Simulation summary

compound & symmetry & case & method & result \\
\hline
Sr$_{2}$CoInO$_{5}$ & #36 & temperature: 300 K & r2SCAN+U & phonon thermal conductivity (κ$_{ph}$) 3.1 W/mK; k$_{L}$ (no isotope scattering) 3.1 W/mK; lattice thermal conductivity κ$_{L}$ for 100 nm grains 2.4 W/mK; thermal diffusivity of the lattice 1.2 mm²/s; C$_{V}$/V 2.55 MJ/(m³ K); anharmonic linewidth/frequency (heat-capacity-weighted, %) 3.4 \\
BaMgAsF & #129 & temperature: 300 K & r2SCAN meta-GGA & κ$_{lat}$ (a axis) 6.4 W/mK; lattice contribution to the b-axis thermal conductivity 6.4 W/mK; lattice thermal conductivity along [001] 2.7 W/mK \\
Ba$_{2}$Y$_{3}$Si$_{2}$O$_{8}$F$_{5}$ & #32 & temperature: 300 K & r2SCAN meta-GGA & phonon thermal conductivity (κ$_{ph}$) 1.5 W/mK; k$_{L}$ (no isotope scattering) 1.5 W/mK; lattice thermal conductivity κ$_{L}$ for 100 nm grains 1.3 W/mK; thermal diffusivity of the lattice 0.67 mm²/s; C$_{V}$/V 2.25 MJ/(m³ K); anharmonic linewidth/frequency (heat-capacity-weighted, %) 3.0 \\
LaAgO$_{2}$ & #194 & temperature: 600 K & r2SCAN meta-GGA & κ$_{lat}$ (a axis) 4.2 W/mK; lattice contribution to the b-axis thermal conductivity 4.2 W/mK; lattice thermal conductivity along [001] 5.7 W/mK \\
TiFeRhAl & #216 & temperature: 300 K & r2SCAN meta-GGA & phonon thermal conductivity (κ$_{ph}$) 36 W/mK; k$_{L}$ (no isotope scattering) 39 W/mK; lattice thermal conductivity κ$_{L}$ for 100 nm grains 21 W/mK; thermal diffusivity of the lattice 13 mm²/s; C$_{V}$/V 2.80 MJ/(m³ K); anharmonic linewidth/frequency (heat-capacity-weighted, %) 0.22 \\
Ag$_{2}$BeGeO$_{4}$ & #82 & temperature: 300 K & r2SCAN meta-GGA & κ$_{lat}$ (a axis) 1.9 W/mK; lattice contribution to the b-axis thermal conductivity 1.9 W/mK; lattice thermal conductivity along [001] 1.3 W/mK \\
SrAl$_{2}$Te$_{4}$ & #125 & temperature: 600 K & r2SCAN+rVV10 & phonon thermal conductivity (κ$_{ph}$) 1.0 W/mK; k$_{L}$ (no isotope scattering) 1.0 W/mK; lattice thermal conductivity κ$_{L}$ for 100 nm grains 0.83 W/mK; thermal diffusivity of the lattice 0.82 mm²/s; C$_{V}$/V 1.24 MJ/(m³ K); anharmonic linewidth/frequency (heat-capacity-weighted, %) 2.9 \\
MnGe$_{2}$O$_{6}$ & #136 & temperature: 600 K & r2SCAN+U & κ$_{lat}$ (a axis) 14 W/mK; lattice contribution to the b-axis thermal conductivity 14 W/mK; lattice thermal conductivity along [001] 20 W/mK \\
AsSe2 & C2 & at 300 K & r2SCAN+rVV10 & phonon thermal conductivity (κ$_{ph}$) 1.0 W/mK; k$_{L}$ (no isotope scattering) 1.0 W/mK; lattice thermal conductivity κ$_{L}$ for 100 nm grains 0.84 W/mK; thermal diffusivity of the lattice 0.68 mm²/s; C$_{V}$/V 1.49 MJ/(m³ K); anharmonic linewidth/frequency (heat-capacity-weighted, %) 2.3 \\
Ca$_{3}$GeO$_{4}$Cl$_{2}$ & #62 & temperature: 300 K & r2SCAN meta-GGA & κ$_{lat}$ (a axis) 0.91 W/mK; lattice contribution to the b-axis thermal conductivity 1.7 W/mK; lattice thermal conductivity along [001] 1.3 W/mK \\
Zr$_{2}$Pt$_{2}$AlSb & #122 & temperature: 600 K & r2SCAN meta-GGA & κ$_{lat}$ (a axis) 6.0 W/mK; lattice contribution to the b-axis thermal conductivity 6.0 W/mK; lattice thermal conductivity along [001] 5.9 W/mK \\
LiZnPSe4 & I-4 & at 300 K & r2SCAN+rVV10 & κ$_{lat}$ (a axis) 2.4 W/mK; lattice contribution to the b-axis thermal conductivity 2.4 W/mK; lattice thermal conductivity along [001] 3.0 W/mK \\
Sr3Sc(BO3)3 & R-3 & at 600 K & r2SCAN meta-GGA & κ$_{lat}$ (a axis) 1.1 W/mK; lattice contribution to the b-axis thermal conductivity 1.1 W/mK; lattice thermal conductivity along [001] 1.5 W/mK \\
NaMnP & #129 & temperature: 600 K & r2SCAN meta-GGA & phonon thermal conductivity (κ$_{ph}$) 2.8 W/mK; k$_{L}$ (no isotope scattering) 2.8 W/mK; lattice thermal conductivity κ$_{L}$ for 100 nm grains 2.2 W/mK; thermal diffusivity of the lattice 1.3 mm²/s; C$_{V}$/V 2.17 MJ/(m³ K); anharmonic linewidth/frequency (heat-capacity-weighted, %) 4.3 \\
triclinic magnesium pyroborate & - & temperature: 300 K & r2SCAN meta-GGA & phonon thermal conductivity (κ$_{ph}$) 11 W/mK; k$_{L}$ (no isotope scattering) 11 W/mK; lattice thermal conductivity κ$_{L}$ for 100 nm grains 7.6 W/mK; thermal diffusivity of the lattice 4.2 mm²/s; C$_{V}$/V 2.64 MJ/(m³ K); anharmonic linewidth/frequency (heat-capacity-weighted, %) 1.3 \\
6H-perovskite Ba$_{3}$CoSb$_{2}$O$_{9}$ & - & temperature: 300 K & r2SCAN+U & κ$_{lat}$ (a axis) 2.0 W/mK; lattice contribution to the b-axis thermal conductivity 2.0 W/mK; lattice thermal conductivity along [001] 2.0 W/mK \\